First-principles data

HSE06 gives an Ag_i center in sapphire (aluminum oxide) (charge 0, spin 1/2, about C3 symmetry, nucleus: O with 4 Al at 1.86 to 1.99 Å, 3.39 Å from the atom with the most spin, mean of 3 alike) (remark: this charge is never the stable one) a net p spin on the atom (in its PAW sphere) of 0.001 electrons.
rev-vdW-DF2 predicts that MoO2I2* dissociation to MoO2I* + I* on H/Mo(110) with 10.7 H atoms/nm² (supercell area of 1.12 nm²) (remark: this method missed its lab check on clean surfaces' barriers) has an energy of the transition state relative to the gas-phase reactant of -4.45 eV and an energy of the transition state less that on the clean surface, both relative to the gas of 1.48 eV.
HSE06//r2SCAN+rVV10 predicts that the reaction HF(g) → HF(surface, split or whole) on α-quartz SiO2(10-10) with 7.6 vicinal silanols per nm², after adsorbing 1.5 HF per nm² (1.31 nm² cell) (remark: not checked against measurements) has a mean reaction energy (from zero up to this coverage) of -0.59 eV and a mean reaction energy (from 0.8 per nm² up to this coverage) of -0.53 eV.
r²SCAN predicts that an O atom (bonded to 2 Ga and 1 Zn; 3.25 Å from the defect) at an O vacancy (charge +2; the missing O was bonded to 3 Ga; nearest metals Ga at 1.7 Å, Ga at 2.3 Å, Ga at 2.3 Å, Ga at 3.4 Å and Ga at 3.6 Å) in amorphous In-Ga-Zn oxide (In:Ga:Zn = 1:4:1) (remark: such values missed their lab check; a learned potential made the glass) has a quadrupole coupling C_Q of ¹⁷O of -4.89 MHz and a field-gradient asymmetry η of 0.72.
PBEsol on HSE06 geometries gives an O vacancy (charge +1; spin moment 1 μB; 5.9 Å into the monoclinic HfO2 from the interface; nearest its centre are Hf at 2.1 Å, Hf at 2.2 Å and Hf at 2.2 Å) in a stack of monoclinic HfO2(001) on amorphous SiO2 (remark: atoms' shifts narrowly missed their lab check; one small model of the interface) an initial-state O 1s binding-energy shift caused by the defect (one atom 2.7 Å from the defect's centre, the higher in value of 2 sorts there) of 0.33 eV, an initial-state O 1s binding-energy shift caused by the defect (one atom 2.8 Å from the defect's centre) of 0.28 eV, an initial-state O 1s binding-energy shift caused by the defect (mean over 3 atoms 2.9 Å from the defect's centre) of 0.23 eV, an initial-state O 1s binding-energy shift caused by the defect (one atom 3.0 Å from the defect's centre) of 0.21 eV, an initial-state O 1s binding-energy shift caused by the defect (one atom 3.4 Å from the defect's centre) of 0.18 eV and an initial-state Hf 4f binding-energy shift caused by the defect (one atom 3.6 Å from the defect's centre) of 0.15 eV.
r2SCAN+rVV10 gives a vacant O site near the interface of SiO2 on both polar faces of GaN (5.5 Å into the amorphous SiO2 from interface 2, the N face, (000-1), of GaN against SiO2, total charge 0, reaction: Si-Si + H2 → Si-H + H-Si) (remark: one path at one site in one model; may include a change elsewhere in the stack; not checked against measurements) an energy of the initial state relative to the neutral site alone and H2 in the gas of -0.16 eV, an energy of the transition state relative to the neutral site alone and H2 in the gas of 1.73 eV and an energy of the final state relative to the neutral site alone and H2 in the gas of -1.47 eV.
RPBE on rescaled r2SCAN geometries gives a free-standing 1.17 nm thick (101) film of tetragonal ditantalum silicide (Ta2Si) (I4/mcm, No. 140) (18-atomic-layer slab, both surfaces Ta-terminated, unrelaxed spacing of 0.34 Å to the subsurface Si layer, T = 300 K, transport along [010]) (remark: not checked against measurements) a ballistic conductance per width of 4.57 G₀/nm, a ballistic conductance per cross-sectional area of 0.299 ×10¹⁵ S/m², a ratio to the bulk's ballistic conductance per area of 0.747 and a ratio to the bulk's conductivity (at the same constant relaxation time) of 0.353.
r²SCAN predicts that a C_Si-F_C pair in 4H-silicon carbide (P6_3mc, No. 186) (h site of Si, k site of C, net magnetization 0 μB in the +3 charge state and 1 μB in the +2 charge state, +3 charge state in a metastable structure) has a mass-weighted displacement ΔQ between the charge states (+3/+2) of 0.61 amu^½ Å and a largest displacement of an atom between the charge states (+3/+2) of 0.06 Å.